With r2SCAN, we obtain for InAl4N5 [I-4] a ρ of 4.31 g/cm3, an energy relative to the most stable decomposition products of 43 meV/atom and an E_coh of 5.36 eV per atom.

Calculations on the palladium vanadium oxide PdV2O6 [P-1, No. 2] with r²SCAN+U+rVV10 yield a compression modulus of 32 GPa.

With r2SCAN, we obtain for the (11-20) surface of Mg3BN3 [P63/mmc] a surface energy of 1.20 J/m^2.

With optB86b-vdW, we obtain for 1T-zirconium diselenide an energy barrier for interlayer sliding of 3.37 meV Å⁻² and a barrier height for layer gliding (at the higher-barrier gap where there are two) of 3.37 meV Å⁻².

With r²SCAN+rVV10, we obtain for CaAu3Ga4 intermetallic [P4/mmm, No. 123] a modulus of rigidity (G) of 18 GPa and an elastic modulus of 52 GPa.

With r2SCAN, we obtain for the (21-32) surface of LaNi2Rh3 intermetallic [P6/mmm, No. 191] (no spin) a surface energy of 2.01 J/m^2.

Calculations on Pd2InGa [P4/mmm] with r2SCAN yield a modulus of rigidity (G) of 37 GPa and an elastic modulus of 102 GPa.

With r²SCAN+rVV10, we obtain for the sodium copper rhenium chloride NaCuReCl6 [P2_1, No. 4] a modulus of rigidity (G) of 11 GPa and an elastic modulus of 28 GPa.

With r2SCAN, we obtain for Hf2O3S [P2_1/c, No. 14] a weighted surface energy of the Wulff shape of 0.85 J/m^2, a percentage area of the main crystallographic form in the equilibrium habit of 52 %, a flatness of the minimum-surface-energy crystal shape of 2.39, an elongation of the equilibrium crystal habit of 1, a Wulff shape sphericity Ψ of 0.80 and a formation energy of a 5 nm nanoparticle of -3.131 eV per atom.

Calculations on Sc3C2 [P2/m] with r2SCAN yield a ρ of 3.31 g/cm3, an energy relative to the most stable decomposition products of 59 meV/atom, an E_coh of 6.03 eV per atom and a Fermi-level density of states of 0.20 per eV per atom.

With r²SCAN+rVV10, we obtain for Cs5C16 [R-3m] a calculated bandgap energy of 0.00 eV.

Calculations on LiTi3Cu2 intermetallic [P4/nmm, No. 129] with r²SCAN+rVV10 yield a weighted surface energy of the Wulff shape of 1.27 J/m^2, a percentage area of the main crystallographic form in the equilibrium habit of 56 %, a flatness of the minimum-surface-energy crystal shape of 2.55, an elongation of the equilibrium crystal habit of 1, a Wulff shape sphericity Ψ of 0.78 and a formation energy of a 5 nm nanoparticle of 0.121 eV per atom.

Calculations on the (0001) surface of Co18Ni14IrCu8Au2 [R-3m, No. 166] with r2SCAN yield an Ead (intact CH4, r2SCAN) of -0.12 eV.

With r2SCAN, we obtain for Pd2ZnAl intermetallic [I4/mmm, No. 139] a compression modulus of 166 GPa.

With r²SCAN+U, we obtain for v(O)^{0} in W(AsO3)(AsO4) [P3, No. 143] a vacancy-induced change in total magnetic moment of 0.00 Bohr magnetons.

With r2SCAN, we obtain for BaNbReO7 [P21] a compression modulus of 55 GPa.

Calculations on the nickel platinum copper silicide Ni2PtCuSi4 [Pm, No. 6] (no spin) with r2SCAN yield a ΔEf of -0.36 eV per atom.

With HSE06, we obtain for Ca2NF (calcium nitride fluoride) [I4_1/amd, No. 141] a calculated bandgap energy of 2.81 eV.

With r2SCAN, we obtain for the iron gallium aluminum selenide FeGaAlSe4 [I-4, No. 82] a volume of 24.3 Å³ per atom.

Calculations on Ca3In2Si3O12 garnet with r2SCAN yield a ρ of 4.44 g/cm3, an energy relative to the most stable decomposition products of -19 meV/atom and an E_coh of 5.90 eV per atom.

With r2SCAN, we obtain for Cs2KB6O10Br [Cm, No. 8] an energy gain upon hole self-trapping of 0.55 eV and an energy of the self-trapped hole level above the valence band maximum of 2.01 eV.

With LDA, we obtain for the zirconium molybdenum carbide Zr2Mo3C5 [P-6m2, No. 187] a magnetic moment per atom of 0.00 μ_B/atom.

With r2SCAN, we obtain for the sodium lanthanum zirconium oxide NaLaZr2O6 [Pmc2_1, No. 26] a volume of 13.4 Å³ per atom.

With r2SCAN, we obtain for PdIrO4 [P2/m] a compression modulus of 198 GPa.